Computed values

r2SCAN run on ZrSn2PtSe8 (zirconium tin platinum selenide), two-dimensional structure, ε_biax = +2.25% in plane finished: calculated Eg = 0.61 eV
PBE+D3(BJ) run on trigonal lanthanum lutetium oxide (P3m1), (0001) plane strained biaxially by +1.5%, remaining dimensions unchanged finished: calculated Eg = 4.07 eV; vs lab value: unstrained LaLuO3 (perovskite, Pnma): optical gap = 5.6 eV
PBEsol run on ScB2N3 (P3m1), on the lattice of AlB2N3 finished: lowest optical phonon frequency at Γ (imaginary shown as negative) = -160.2 cm⁻¹, mean electronic dielectric constant ε∞ = 7.761, direction-averaged n(0) = 2.786
HSE06 run on HfSiO4 (P-3m1) finished: calculated Eg = 5.33 eV; vs lab value: HfSiO4 (amorphous): band gap = 6.0 eV